DFT results

Cu2BeSnTe4 [I-4] was studied in AMSET without the carriers' screening of phonons (r2SCAN's bands fitted to HSE06's, with spin-orbit coupling), where its AMSET thermopower at n = 10¹⁹ cm⁻³ and T = 900 K equals -345 μV/K, its polar optical phonon scattering rate of electrons in the pure crystal at 900 K equals 35.1 per ps and its fraction of electron scattering due to polar phonons in the pure crystal at 900 K equals 77 %.